Simulation summary

Formula; Symmetry; Case; Theory; Remark; Result
amorphous SiO2 surface model (OH coverage = 4.1 nm⁻²); -; "band of the bend of OH bonded to Si (mixed with the Si-O stretch of OH bonded to Si; motion of the slab's own bonds; the higher in wavenumber of 2 such; one mode per cell) at the reacting site before the step O-H* + Si2Cl6 → O-Si(SiCl3)Cl2* + HCl (SiCl3 = trichlorosilyl), 1.5 nm² cell"; rev-vdW-DF2; "such values missed their lab check in r2SCAN+rVV10; one small patch, and a learned potential made the glass; less sure, as it couples to atoms that were held"; harmonic wavenumber 852 cm-1
monoclinic HfO2; P21/c; C on O's site next to Si on Hf's site, charge +3, at a 3-fold site of O, C1 symmetry, atom: the defect's Si, with 4 O and 1 C as neighbours; r²SCAN; -; "Einstein frequency along the stiffest axis (all other atoms fixed) 630 cm-1; Einstein-oscillator wavenumber ν̃_E for one atom vibrating along its second-stiffest axis in an otherwise rigid lattice 535 cm-1; Einstein wavenumber along the softest principal axis (all other atoms fixed) 450 cm-1"
HBr adsorbate on the silicon-terminated (111) face of TiSi2 in the C54 structure; -; -; rev-vdW-DF2; -; Br-H bond length of the adsorbed species 1.47 Å
gas-phase dissociative electron attachment e⁻ + Cu(acac)(NCMe) → Cu(NCMe) + acac⁻; -; NCMe: acetonitrile, acac: acetylacetonato; ωB97M-V//ωB97X-D3(BJ); not checked against measurements; 0 K thermochemical limit for the reaction 1.43 eV
Rh thermal ALD on Rh(111) with Rh(CH2CHCH2)3 as the precursor and N2H4 as the co-reactant; -; doses: 10 Pa for 2 s then 100 Pa for 10 s, with 5 s purges; a mean-field microkinetic model on optB88-vdW//rev-vdW-DF2 (worse than guessing on published processes); "this model missed its lab check; the model has no sink for the precursor's carbon, so any that stays limits growth; no growth of Rh, with solid C favoured; that may be false, as this functional puts deposition too far uphill"; "net GPC (Rh, 100 °C) 0.00 atoms/nm²; net GPC (Rh, 200 °C) 0.14 atoms/nm²"
zinc-blende ZnSe; F-43m; Hf on Zn's site; HSE06; a further charge may be stable; "highest stable charge state 2 e; lowest stable charge state 0.00 e"
intermediate of the gas-phase oxidative addition Ru(C2H5)Cp(CO) + H2 → RuH2(C2H5)Cp(CO); -; singlet, with both the old and the new bonds; ωB97X-D3(BJ); -; "entropy change from the isolated reactants at 298 K and 1 bar -115.4 J/(mol K); net charge of the first reactant fragment from Hirshfeld population analysis 0.00 e"
tetragonal HfO2 (P42/nmc) whose O sites are 3.12% vacant, uncompensated; -; clamped to the polar phase's (001) plane at -2% biaxial strain, in its own lowest orientation, Hf32O62 cell; r²SCAN; "not checked against measurements; the tetragonal cell is distorted, and is tetragonal only on average"; average ion-clamped dielectric constant ε∞ 5.01
a-InGaZnO4 (cooling rate 3 K/ps); -; "Zn atom (bonded to 4 O; 3.79 Å from the defect) at an O vacancy (charge +2; the missing O was bonded to 1 In and 2 Ga; nearest metals Ga at 2.2 Å, In at 2.5 Å, Ga at 2.7 Å, Ga at 3.2 Å and In at 3.7 Å)"; HSE06 on r2SCAN geometries; "such values missed their lab check; a learned potential made the glass; includes a lasting rearrangement of the glass"; ⁶⁷Zn quadrupole coupling constant (C_Q) 9.4 MHz
Al(N(CH3)2)(CH3) adsorbed on W(110); -; -; RPBE//rev-vdW-DF2; the same calculation in rev-vdW-DF2 missed its lab check; formation energy w.r.t. Al(s) + CH4(g) + NH3(g) + H2(g) 1.46 eV
bare Mo(110) surface; -; "reaction C4H7O* + H2 → butanal + H* at a full inhibitor layer of butanal (bound by butanal → C4H7O* + ½ H2; 5.9 per nm²), 1.54 nm² cell, gas at 10 Pa"; transition-state theory on optB88-vdW//r2SCAN+rVV10; "r2SCAN+rVV10 missed its lab check on layers' densities and losses; a lower path may exist; the reference surface relaxed to a lower form; the saddle may be that of another motion"; "log10(k_rev/s⁻¹) at 250 °C 0.2; base-10 logarithm of the reactive sticking coefficient, 250 °C -9.8"
brookite titanium dioxide; Pbca; -; r2SCAN+rVV10//rev-vdW-DF2; not checked against measurements; harmonic-phonon reaction enthalpy for formation from solid Ti and O2 gas (298 K, 1 bar) -3.374 eV per atom
bond cleavage in CHC* yielding C2* + H* on ε-TaN(10-11) terminated by N atoms; -; -; harmonic transition-state theory on rev-vdW-DF2; this method missed its lab check on barriers; "log10 of the forward rate constant in s⁻¹ at 200 °C 4.3; log10 of the forward rate constant in s⁻¹ at 300 °C 5.9; log10 of the forward rate constant in s⁻¹ at 400 °C 7.0; log₁₀(k_−1/s⁻¹), reverse step, per site with θ = 1 for each reacting adsorbate, T = 300 °C 1.7"
solid Ga(CH2tBu)(acac)(Me) (CH2tBu has SMILES CC(C)(C)[CH2-]); -; molecular crystal, space group P21/c, 4 formula units per primitive cell, hypothetical packing copied from the In analogue; r2SCAN-D4//rev-vdW-DF2; the same calculation in rev-vdW-DF2 missed its lab check on differences between like compounds; "static energy of sublimation ΔE_sub, phonons and molecular vibrations excluded 84.2 kJ mol⁻¹; heat of sublimation at 298 K (approximated as static energy − 2RT) 79.2 kJ mol⁻¹; static sublimation energy (D4 dispersion term only) 56.9 kJ mol⁻¹"
GeSi3; P-4m2; point defect Na_Si, an ordered alloy, on the 2g site with 2 Si + 2 Ge neighbours at a mean 2.38 Å; r2SCAN with HSE06 band edges; "a further charge may be stable; this method missed its lab check"; highest stable charge state 1 e
parallel bilayer InSe sliding from the AbbA BccB to the AbbA CaaC configuration; -; at -2% biaxial strain, sites lettered from the bottom, anions in capitals; rev-vdW-DF2; "not checked against measurements; sensitive to the choice of valence shells"; "interlayer binding energy per unit area 15.93 meV/Å²; sliding activation barrier Ea 17.28 meV per unit cell; interlayer sliding barrier per unit area 1.276 meV/Å²; maximum interfacial shear stress between the sliding layers 280 MPa"
Si–Si bond scission by OH⁻ in water for the silicon model cluster Si(SiH3)2F–SiH3; -; 3 further explicit waters, etchant at 1 mol/L, associative path; ωB97M-V/C-PCM//B3LYP-D4; "this method missed its lab check; no saddle was found, so a constrained structure stands in for it"; G_rel of the second TS (Si–Si bond rupture, 25 °C, zero at the isolated reactants) 3.6 kJ mol⁻¹
Si(100)-(2×1), with one Cl on each dimer atom; -; "etch step Cl2(g) → Cl (held as an anion, near the surface but with no covalent bond to it) + Cl (on the site's own Si and its neighbour Si), with the surface's Si-Si (the named bond) parted (the first reaction of Cl2 near the Si-Si dimer bond of (*Ge)(*Si)(*SiCl)SiCl; Ge in place of one of the site's Si neighbours), 1.18 nm² cell"; rev-vdW-DF2//r2SCAN+rVV10; not checked against measurements; "E_ads of the reactant prior to reaction (more negative = stronger binding) -0.16 eV; ΔE_rxn (separated reactants → product) -0.19 eV"
a C dangling bond (backed by three Si) near the interface of SiO2 on 4H-SiC(1-100); -; 0.2 Å into the 4H-SiC from interface 1, total charge 0, reaction: C• + H2 → C-H + H; r2SCAN+rVV10; "one path at one site in one model; the same calculation in HSE06 missed its lab check"; "relative energy of the initial state (zero: separated neutral dangling bond and H2 gas molecule) -0.12 eV; transition-state energy relative to the isolated neutral dangling bond and gas-phase H2 0.38 eV; final-state energy on the reaction path, measured from the unreacted neutral dangling bond and isolated H2 -0.03 eV; ΔE_rxn (separated reactants → separated products) 0.14 eV"
7 at.% F-doped silica glass (SiOF) modeled as Si36F8O68; -; reaction Si-F + HF → Si-F + HF of one molecule with one Si-F bond, at one 1.58 Å bond picked as typical, with the attacked Si bonded to F at 1.58, O at 1.60, O at 1.60 and O at 1.61 Å, and the leaving F to 1 Si; PBE0-D3(BJ) on r2SCAN+rVV10 geometries; the glass is a bond-switching model; "theoretical Γ-point band gap of the cell before the molecule is introduced 8.46 eV; theoretical Eg (supercell, Γ, pre-reaction complex) 8.45 eV; theoretical E_LUMO − E_HOMO at Γ for the TS cell 8.41 eV; theoretical supercell band gap at Γ in the product state 8.46 eV"
bare Co(0001) surface; -; dicarbonyl(methylcyclopentadienyl)(nitrosyl)molybdenum adsorbed, 0.84 nm² cell; r2SCAN+rVV10; -; "adsorption-induced change in cell dipole moment, positive with the positive end outward 0.60 e Å; work function change upon adsorption -1.29 eV; zero-point vibrational energy correction to E_ads -0.05 eV; ΔS_ads (harmonic, 250 °C, 1 bar) -240 J/(mol K)"
Ti2AlC; P6_3/mmc; O trapped at a vacancy of Al, O next to 3 Ti; r²SCAN; -; "lowest of the three local vibrational mode energies of O (host atoms fixed) 47 meV; O vibrational energy ħω (middle of three modes, frozen host lattice) 47 meV; highest vibrational mode energy ħω of O (host atoms fixed) 57 meV"
monolayer H-MoTe2 on a polar monolayer of α-In2Se3-type Ga2S3; -; 1×1 on 1×1 cells, the polar layer strained to fit, the polar layer's dipole towards H-MoTe2, which lies on its fourfold side; r2SCAN+rVV10; not checked against measurements; "valence band offset (H-MoTe2's edge minus the polar layer's) 0.364 eV; valence band edge of H-MoTe2 relative to the vacuum below the polar layer -6.683 eV; conduction band edge of H-MoTe2 relative to the vacuum below the polar layer -5.488 eV"
elementary step Ta(CH3)Cl* + * → TaCl* + CH3* on Al-terminated Al3Ta(110); -; -; RPBE//rev-vdW-DF2; this method puts whole depositions too far uphill; reaction energy for separately adsorbed reactants and products 0.17 eV
gaseous CH2; -; name: methylene; B2GP-PLYP-D3(BJ)//ωB97X-D3(BJ); the singlet is spin-contaminated, so the true gap may differ much; S–T gap E_singlet − E_triplet (without ZPVE) 0.32 eV
gas-phase dissociative ionization e⁻ + CuCl(C2Me2) → CuCl + MeC≡CMe⁺ + 2 e⁻; -; C2Me2: 2-butyne; PBE0-D3(BJ)//ωB97X-D3(BJ); not checked against measurements; 0 K thermochemical limit for the reaction 10.93 eV
NiSi(111), Ni/Si-terminated: cyclo[CH(SiCl2)CHCHCHCH]* → cyclo[CH(SiCl)CHCHCHCH]* + Cl*; -; -; harmonic transition-state theory on rev-vdW-DF2; this method missed its lab check on barriers; "log10 of the forward rate constant in s⁻¹ at 200 °C 10.8; log10 of the forward rate constant in s⁻¹ at 300 °C 11.3; log10 of the forward rate constant in s⁻¹ at 400 °C 11.6; log₁₀(k_−1/s⁻¹), reverse step, per site with θ = 1 for each reacting adsorbate, T = 300 °C 9.1"
a bilayer of H-WSTe (Te-W-S from the bottom) on MoSe2 sliding from AbA BaB to AbA CbC stacking; -; sites lettered from the bottom, anions in capitals, strained to a common lattice; LDA; not checked against measurements; "lattice const. 3.272 Å; change in electrostatic potential difference across the slab (vacuum above minus vacuum below) 7.5 mV; magnitude of ΔP_2D/2 on switching (out-of-plane dipole per unit area) 0.033 pC/m; interlayer sliding barrier starting from the AbA BaB configuration 55.54 meV per unit cell; area-normalized sliding barrier from the AbA BaB state 5.990 meV/Å²; activation barrier Ea along the sliding path from AbA CbC stacking 0.42 meV per unit cell"
magnesium- and titanium-codoped wurtzite GaN, with 16.7% and 16.7% of cation sites occupied, respectively; -; (0001) film at -2% biaxial strain, one quasi-random Ga32Mg8Ti8N48 cell; r2SCAN+rVV10; -; "average Born dynamical charge of N transverse to the c axis -2.70 e; Z*33(N), mean, with axis 3 along c -2.85 e"
*CH3C(CH)CH3 → *CH3C(C)CH3 + *H over Ru(10-15); -; -; rev-vdW-DF2; not checked against measurements; reaction energy for separately adsorbed reactants and products -0.55 eV
gas-phase dissociative electron attachment e⁻ + SnMe(NH2)3 → SnMe(NH2)2 + NH2⁻; -; -; PBE0-D3(BJ)//ωB97X-D3(BJ); not checked against measurements; 0 K thermochemical limit for the reaction 2.48 eV
amorphous In-Ga-Zn-O (In:Ga:Zn = 3:1:2); -; O atom (neighbours Zn at 1.86 Å (which has 3 O), In at 2.17 Å (5 O), In at 2.21 Å (5 O), Zn at 2.35 Å (5 O)), defect-free, quenched sample 3, 1 eV broadening, energy scale calibrated to ZnO's measured peak; r2SCAN with a full core hole; "not checked against measurements; a learned potential made the glass"; "peak absorption cross section at the oxygen K edge (1st peak out of 3) 1.14 Mb; oxygen K-edge photoabsorption cross section at peak 2 of 3 0.67 Mb; O K-edge XANES peak cross-section (peak 3 of 3) 0.72 Mb"